First-principles data

Si, C_i–C_Si complex, charge 0, spin 1, about D2d symmetry, nucleus: Si with 4 Si at 2.35 Å, 5.49 Å from the atom with the most spin, mean of 8 alike by DD-PBE0 on HSE06 geometries → Voronoi spin population of the atom 0.013 electrons
4H-CSi, C_i defect, 4H polytype, charge 0, spin 1, about Cs symmetry, nucleus: Si with 4 C at 1.78 to 1.88 Å, 2.56 Å from the atom with the most spin by PBEsol on HSE06 geometries → Voronoi spin population of the atom 0.082 electrons
alpha-quartz O2Si (space group #154), vanadium-for-Si substitution, charge -1, spin 1, about C2 symmetry, nucleus: V with 4 O at 1.86 Å, part of the defect and with the most spin by PBEsol on HSE06 geometries → Voronoi spin population of the atom 1.769 electrons
m-HfO2, Li_i defect, charge 0, spin 1/2, about C1 symmetry, nucleus: Hf with 7 O at 2.05 to 2.23 Å, 3.3 Å from the atom with the most spin by HSE06 (remark: this charge is never the stable one) → Voronoi spin population of the atom 0.031 electrons, spin-up minus spin-down s occupation in the atom's PAW sphere 0.001 electrons, d contribution to the site's PAW-sphere spin magnetisation 0.030 electrons